## amorphous indium zinc oxide with an atomic In:Zn ratio of 1:2, O atom (bonded to 1 In and 3 Zn; 2.65 Å from the defect) at an O vacancy with one H 2.9 Å away (charge -1; as H on metal; the missing O was bonded to 4 Zn; the metals nearest to the vacant site are Zn at 1.5 Å, Zn at 1.6 Å, Zn at 1.8 Å, Zn at 2.3 Å and Zn at 3.2 Å)
HSE06 on r²SCAN geometries results
remark: such values missed their lab check; a learned potential made the glass; it may ionize in a larger cell; metals trap two of the electrons, and in HSE06 such forms are almost never as stable as charge +1
quadrupole coupling C_Q of ¹⁷O: -2.62 MHz